First-principles data

## HfO2 (polar orthorhombic, No. 29) doped with Ca and W on 3.12% and 3.12% of the cation sites respectively, stress-free, one Hf30CaWO64 SQS, homogeneous ferroelectric reversal, oxygen shifting across the cation planes via the Pbcm phase
r2SCAN+rVV10 results
remark: not checked against measurements
energy barrier to polarisation reversal, ΔEb: 162.6 meV per formula unit
E_reversed − E_initial (dopants fixed in place): 0.5 meV per formula unit
½ΔP on switching, c-axis component: 68.4 μC/cm²

## a-CaMgSi2O6, one H2O molecule, static geometry at the minimum-energy site of one simulation cell, centre 0.99 Å from the closest atom of the guest-free glass, closest contact H···O = 1.41 Å
r2SCAN+rVV10 results
remark: a learned potential made the glass; bonds of the glass change; for the intact gas, which may also react with the glass
maximum guest harmonic frequency in the frozen-host approximation: 3250 cm^-1
harmonic wavenumber ν̃ of the 2nd highest guest mode in a rigid glass matrix: 2150 cm^-1
ω_harm of the guest (3rd highest mode, fixed host): 1610 cm^-1
4th highest harmonic eigenfrequency of the guest with the glass immobilised: 1140 cm^-1
5th highest harmonic eigenfrequency of the guest with the glass immobilised: 930 cm^-1
6th highest harmonic eigenfrequency of the guest with the glass immobilised: 820 cm^-1

## amorphous In-Ga-O with In:Ga = 3:1, O atom (bonded to 4 In; 2.42 Å from the defect) at an O vacancy (charge +2; the missing O was bonded to 4 In; nearest metals In at 2.2 Å, In at 2.4 Å, In at 2.7 Å, In at 2.7 Å and In at 3.3 Å)
HSE06 on r2SCAN geometries results
remark: such values missed their lab check; a learned potential made the glass; includes a lasting rearrangement of the glass
¹⁷O NMR quadrupolar coupling parameter C_Q: -1.87 MHz

## amorphous In-Ga-Zn oxide (In:Ga:Zn = 10:1:1), O atom (bonded to 4 In at 2.13 to 2.45 Å), defect-free, quenched sample 6
DFT (r2SCAN) results
remark: such values missed their lab check; a learned potential made the glass
¹⁷O NMR quadrupolar coupling parameter C_Q: 2.32 MHz
EFG tensor asymmetry: 0.74

## hydroxylated m-HfO2(001) with 7.6 bridging OH per nm², reaction O-H* + (O)2SiCl2* → (O)3SiCl* + HCl (later ligand exchange; following O-H* + SiCl4 → O-SiCl3* + HCl and then O-H* + O-SiCl3* → (O)2SiCl2* + HCl; the grafted Si is bonded to three O of the surface), 1.06 nm² supercell
rev-vdW-DF2//r2SCAN+rVV10 results
remark: not checked against measurements
energy of reaction including desorption of the gaseous product: 1.86 eV
best-site reaction energy to the separated products: 1.49 eV

## α-cristobalite SiO2(101) with OSiMe3 and OH coverages of 2.4 and 2.4 nm⁻², surface O atom (bonded to 2 Si, and to S of the adsorbate; 2.7 Å below the adsorbate-free surface's top heavy atom) beside adsorbed atomic S, adsorbed at a surface density of 0.61 × 10¹⁴ per cm²
r2SCAN+rVV10 results
remark: one of several forms of this termination; at best metastable, as a reacted form is lower
smallest bonded O–Si distance: 1.70 Å
longest O–Si bond length: 1.79 Å
O(surface)-S(adsorbate) bond distance: 1.81 Å

## diamond cubic Si (space group Fd-3m, no. 227), (Cr_i–In_Si) defect complex, energetically preferred configuration in each charge state
hybrid DFT (HSE06) results
ΔEf (q = +1, EF = E_VBM) at a hydrostatic volume change ΔV/V0 = -1.5%: 174 meV
ΔEf (q = +1, EF = E_VBM) at a hydrostatic volume change ΔV/V0 = +1.5%: -169 meV
E_f(ε) − E_f(0) for charge state q = +1 with EF at the VBM, biaxial strain ε = -2% in the (001) plane, most favorable orientation: 288 meV
E_f(ε) − E_f(0) for charge state q = +1 with EF at the VBM, biaxial strain ε = +2% in the (001) plane, most favorable orientation: -194 meV
change in defect formation energy at -1% strain under uniaxial stress along [110] for charge state +1, most favorable orientation, Fermi level at the VBM: 89 meV
change in defect formation energy at +1% strain under uniaxial stress along [110] for charge state +1, most favorable orientation, Fermi level at the VBM: -58 meV

## perfect crystal of fcc Ir, stretched perpendicular to the (112) plane at 0 K, zero lateral and shear strain, smallest unit cell, which cannot slip, positive values tensile
RPBE results
normal stress σn (ε = 18%): 44.4 GPa
normal stress σn (ε = 18.75%): 44.3 GPa
normal stress σn (ε = 19.5%): 44.1 GPa
normal stress σn (ε = 21%): 43.6 GPa
normal stress σn (ε = 24%): 42.1 GPa
normal stress σn (ε = 27%): 40.3 GPa

## zinc-blende InP (space group F-43m), C migration by the interstitial mechanism, path: the lowest for long-range travel, charge 0
DFT (PBEsol) results
remark: a change of spin could lower the barrier; the same calculation in r2SCAN missed its lab check
lowest eigenvalue of the saddle-point elastic dipole tensor relative to the orientation-averaged ground state (positive for lattice expansion): -4.2 eV
intermediate principal value of the saddle-point elastic dipole tensor relative to the orientation-averaged ground state (positive = expansive): -1.9 eV
largest principal value of the saddle-point elastic dipole tensor relative to the orientationally averaged ground-state dipole tensor (positive for lattice expansion): 5.3 eV

## hexagonal Ti5Si3 (space group P63/mcm, no. 193), Os_Ti, energetically preferred site among the inequivalent ones
DFT (r2SCAN) results
remark: not checked against measurements
Os impurity formation energy, referenced to bulk Os and bulk Ti: 0.16 eV

## ferroelectric orthorhombic ZrO2, Zn_Zr, Δμi = 0 for all elements, relative to the elemental phases
rev-vdW-DF2 with HSE06 band edges results
remark: not checked against measurements
formation energy with the Fermi level at midgap: 6.88 eV
energetically most favorable charge state, Fermi level halfway between VBM and CBM: -2 e

## zincblende ZnO with 8.33% Mn cation substitution, relaxed lattice parameters and positions (zero stress), one Zn44Mn4O48 SQS, no configurational averaging
DFT (PBEsol) results
remark: not checked against measurements
lattice constant a: 4.559 Å

## diffusion of the pair of substitutional Ag and a vacancy on Al sites along the Σ3 (111)[1-10] symmetric tilt grain boundary in CsCl-type IrAl
RPBE results
remark: not checked against measurements
Em along [1-10]: 1.72 eV
Em along [11-2]: 1.72 eV
lowest activation energy for migration along the boundary minus that in the bulk: -0.75 eV
migration barrier in the easiest direction minus the bulk's, plus the segregation energy: 0.17 eV

## atomic Cl adsorbed on Si-terminated tetragonal MoSi2(112) precovered with 3.6 (Cp) per nm², surface cell area 1.65 nm²
RPBE//rev-vdW-DF2 results
remark: the same calculation in rev-vdW-DF2 missed its lab check on clean surfaces; the search may have missed a lower arrangement of the layer; the clean surface's cell may differ in width
E_ads − E_ads(clean surface), positive if weaker: 0.68 eV

## SiH3/NiSi(111) adsorption system (Ni/Si-terminated, 2.6 PF3/nm² preadsorbed), surface cell area 1.16 nm²
optB88-vdW//rev-vdW-DF2 results
remark: the same calculation in rev-vdW-DF2 missed its lab check on clean surfaces
E_f (vs. SiH4(g), H2(g)): -0.93 eV
E_ads − E_ads(clean surface), positive if weaker: -0.05 eV

## AlSb:Zn (F-43m, N_Zn = 2.7×10²⁰ cm⁻³, 1.56% of Al sites), neutral dopants in a periodic supercell, lattice constants fixed at the undoped r2SCAN+rVV10 values, without SOC
DFT (r2SCAN) results
remark: not checked against measurements
number of free holes per dopant atom: 1